{"formula": "tetragonal tungsten molybdenum oxide (WMoO6)", "sg": "No. 129", "case": "substitutional nitrogen impurity at the oxygen site (NO) (next to 1 Mo), site fraction 1/24", "xc": "GGA-PBEsol", "lattice parameter a [Å]": 5.303, "cell length c [Å]": 7.970, "average distance from the impurity site to its closest neighbour [Å]": 1.716, "volume change per atom [%]": 0.485}